Calculated properties

According to EAM (force field), Ta in Im-3m (+0.5% biaxial strain in the (111) plane) has an E(ε) − E(0) of 0.911 meV/atom and an average in-plane stress (tensile positive) of 1.643 GPa.